Computed values

compound & system & theory & remark & indium-115 quadrupolar coupling C_Q [MHz] & quadrupole asymmetry parameter η \\
\hline
amorphous InGaZnO4 (cooled at 270 K/ps) & In atom (bonded to 6 O; 2.89 Å from the defect) at interstitial H (charge +1; as a hydroxyl; nearest metals Ga at 2.4 Å, Zn at 2.5 Å, Zn at 2.6 Å, In at 2.9 Å and Zn at 2.9 Å) & DFT-r2SCAN & such values missed their lab check, which had only other elements; a learned potential made the glass; includes a lasting rearrangement of the glass & 247 & 0.05 \\